PtSnS₂Se₂, nanosheet by PBE => electron affinity 4.75 eV